Calculated properties

PET-OMat-S (machine-learned potential) predicts that Ce2SnPbO6 (R3) (+2% biaxial strain in the (0001) plane) (remark: doubtful) has an average volume per atom of 18 Å^3/atom.
GFN1-xTB (tight binding) predicts that rhombohedral N5 Nb1 V4 (R-3m, rhombohedral) has an elastic stiffness constant C<sub>44</sub> of 72.87 GPa, a Hill-averaged Poisson ratio of 0.359, a longitudinal wave velocity of the polycrystalline aggregate of 5.909 km s⁻¹, an aggregate shear-wave velocity V<sub>S</sub> of 2.774 km s⁻¹ and a Debye temperature from elastic wave velocities of 465.3 K.
GFN1-xTB (tight binding) gives rhombohedral Co1 Ni1 Si4 (R-3m, rhombohedral) an average volume per atom of 14 Å^3/atom.
PET-OMat-S (machine-learned potential) predicts that trigonal C1 Ge5 Si2 (P3m1, trigonal) (under biaxial strain of +0.5% in the (0001) plane) has an average volume per atom of 20 Å^3/atom.
PBEsol predicts that trigonal Co6 Ga2 Mn3 Sn1 (P-3m1, trigonal) (-2.4% uniaxial deformation along [0001]) has a near-Fermi-level density of states (DOS, window half-width ≈ 0.4 eV) of 0.540 states/eV per atom, a maximum spin magnetic moment on a single atom of 2.836 μ_B, a total energy per atom referenced to zero strain of 7.718 meV/atom and a uniaxial stress (tension positive) of -9.153 GPa.
PBEsol gives monoclinic Pb7 Se1 Te6 (C2/m, monoclinic) (under biaxial strain of +0.8% in the (001) plane) an average volume per atom of 33 Å^3/atom.
PBEsol predicts that orthorhombic Ag4 Pd1 (Ccce, orthorhombic) has a computed band gap of 0.0 eV.
GFN1-xTB (tight binding) predicts that zinc-blende GaAs (F-43m) has an empirically estimated Vickers hardness of 4.439 GPa, a longitudinal wave velocity of the polycrystalline aggregate of 4.370 km s⁻¹, an aggregate shear-wave velocity V<sub>S</sub> of 2.428 km s⁻¹ and a Debye temperature from elastic wave velocities of 278.8 K. As measured, GaAs (F-43m) has a Knoop hardness of 750 kgf/mm² (cubic, 298 K), a longitudinal speed of sound of 5.12 km/s, a transverse speed of sound of 3.35 km/s (300 K) and a Debye temperature of 344 K (0 K).
r2SCAN predicts that rhombohedral Cl6 Mn1 Sn1 (R3, rhombohedral) has a maximum spin magnetic moment on a single atom of 4.405 μ_B.
PBE gives rhombohedral Ag1 Al1 S1 Se1 (R3m, rhombohedral) a bulk modulus B of 48 GPa.
PBE predicts that orthorhombic Cs1 Nb1 O6 W1 (Imma, orthorhombic) (under biaxial strain of +4.5% in the (100) plane) has an orientationally averaged effective hole mass (harmonic average) of 1.801 m_e, a total energy per atom referenced to zero strain of 49.52 meV/atom and an average in-plane stress (tensile positive) of 10.47 GPa.
PET-OMAD-S (machine-learned potential) predicts that orthorhombic Ge1 Sc2 Se1 Te3 (Imm2, orthorhombic) (-1.5% uniaxial deformation along [001]) has a total energy per atom referenced to zero strain of 2.311 meV/atom and a uniaxial stress (tension positive) of -1.914 GPa.
PBE0@PBE predicts that TaNbO5 (Cm) (+4.5% shear strain between [100] and [010]) has a computed band gap of 4.7 eV.
PBE+D3(BJ) predicts that monoclinic Ge5 P6 Si1 (Cm, monoclinic) (+1.2% uniaxial deformation along [100]) has an average volume per atom of 20 Å^3/atom.
PBE predicts that cubic Co1 Cu1 Fe1 Pb1 (F-43m, cubic) has a cell length a of 6.187 Å, a D<sub>calc</sub> of 10.81 g/cm³ and a ⟨d<sub>NN</sub>⟩ of 2.679 Å.
PBEsol predicts that cubic ordered Ta<sub>3</sub>Sn<sub>0.5</sub>Ge<sub>0.5</sub> (Pm-3, cubic) (under biaxial strain of +0.5% in the (001) plane) has a D<sub>calc</sub> of 15.05 g/cm³, a ⟨d<sub>NN</sub>⟩ of 2.653 Å, a shortest Ge nearest-neighbour distance of 2.892 Å, a distance from germanium to the furthest atom in its first coordination sphere of 2.908 Å and a perpendicular strain ε<sub>⊥</sub> along the (001) normal of -0.463 %.
r2SCAN predicts that tetragonal Ga2 N1 Sb1 (P-4m2, tetragonal) has an average volume per atom of 19 Å^3/atom.
PBEsol gives hexagonal ordered Si<sub>0.25</sub>Ge<sub>0.75</sub> (P6<sub>3</sub>mc, hexagonal) (remark: doubtful: it includes the strain energy of another functional's geometry) a formation enthalpy of 0.0 eV/atom.
rVV10 predicts that AuO2 (Cmcm) has a formation enthalpy of 0.1 eV/atom.
WC predicts that rhombohedral C5 Hf1 Ti3 W1 (R3m, rhombohedral) (under biaxial strain of -1.5% in the (0001) plane) has a near-Fermi-level density of states (DOS, window half-width ≈ 0.2 eV) of 0.216 states/eV per atom.
PBEsol gives a nanosheet of Hf2 S3 Se3 Zr1 an orientationally averaged effective hole mass (harmonic average) of 0.185 m_e.
rigid-ion Morse (force field) predicts that ZnSiO3 (R32) (-2% uniaxial strain along [0001]) has a total energy per atom referenced to zero strain of 4.823 meV/atom and a uniaxial stress (tension positive) of -8.628 GPa.
PET-MAD-S 1.6 (machine-learned potential) predicts that Ag2AlInTe4 (I-4) has a Hill shear modulus of 13.99 GPa, a VRH-averaged elastic modulus E of 37.87 GPa, an elastic stiffness constant C<sub>11</sub> of 54.55 GPa, an elastic stiffness constant C<sub>12</sub> of 38.22 GPa, an elastic stiffness constant C<sub>13</sub> of 37.38 GPa and an elastic stiffness constant C<sub>33</sub> of 51.86 GPa.
PBEsol predicts that HgBe3S4 (Pm) (at 4.5 GPa) has an orientationally averaged effective hole mass (harmonic average) of 0.574 m_e.